DFT results

1. Rh₂In₃Sn in Fmm2: HSE06 electronic DOS in a window of about ±0.4 eV centered on the Fermi energy 0.365 states/eV per atom, largest normal-mode wavenumber at the simulation cell's Brillouin-zone center 224.9 1/cm
2. Ti4MoWAl6 in C2/m: r2SCAN electronic DOS in a window of about ±0.4 eV centered on the Fermi energy 0.584 states/eV per atom, largest normal-mode wavenumber at the simulation cell's Brillouin-zone center 363.6 1/cm, mixing energy relative to Ti₂MoAl₃ and Ti₂WAl₃ in the Cmmm structure 0.515 meV/atom
3. Rh₁₀SnPb in C2/m: HSE06 electronic DOS in a window of about ±0.4 eV centered on the Fermi energy 0.781 states/eV per atom
4. Ta₈AlGaGe₂ in P422, (001)-plane biaxial strain: -2.4%: PBEsol electronic DOS in a window of about ±0.4 eV centered on the Fermi energy 0.559 states/eV per atom, strain-induced change in total energy 21.04 meV/atom, average of the two in-plane principal stresses (tension taken as positive) -8.694 GPa
5. Hf₂TiCoV₄Ge₄ in Amm2: SCAN+rVV10 electronic DOS in a window of about ±0.4 eV centered on the Fermi energy 0.664 states/eV per atom
6. VCr₃ in Fm-3m: LDA (VWN) electronic DOS in a window of about ±0.4 eV centered on the Fermi energy 0.621 states/eV per atom
7. ScSe in P6₃/mmc: WC electronic DOS in a window of about ±0.4 eV centered on the Fermi energy 0.717 states/eV per atom
8. HfScPdAu₃ in Imm2: r²SCAN+SOC electronic DOS in a window of about ±0.4 eV centered on the Fermi energy 0.314 states/eV per atom, mixing energy relative to Sc₂PdAu₃ and Hf₂PdAu₃ in the P4mm structure -20.72 meV/atom